Simulation summary

Formula & Space group & Functional & Electronic band gap at the r2SCAN level without SOC [eV] & experiment \\
\hline
R-Nb2O5 & C2/m & DFT-r2SCAN & 2.73 & Nb2O5 (phase not stated): band gap 3.4 eV (approximate) \\